Simulation summary

NiHf2GeTe5 [R3m, rhombohedral] by r²SCAN+rVV10 -> volume 25.7 Å³/atom
Ag3Sn6As [R3m, rhombohedral] by r2SCAN -> magnetic moment 0.00 μB/atom
ZrAg4As3 [I4/mmm, tetragonal] by r²SCAN+rVV10 -> formation energy -0.08 eV/atom
Ru3S5F2 [Pc, monoclinic] by r²SCAN+rVV10 -> volume 14.6 Å³/atom
MnGe [P4/mmm, tetragonal] by r2SCAN -> magnetic moment 0.00 μB/atom [expt.: MnGe (B20, P213): saturation moment per atom 0.95 μB (in a saturating field, 5 K, approximate; field-induced technical saturation above about 13 T, helimagnet, magnetization curves)]
CuMn2WN4 [I-4, tetragonal] by r2SCAN -> bulk modulus 143 GPa
ZnGaN2 [P3m1, trigonal], non-spin-polarized by r2SCAN -> volume 12.2 Å³/atom
Cs2ReF6 [P-3m1, trigonal] by r2SCAN -> volume 18.9 Å³/atom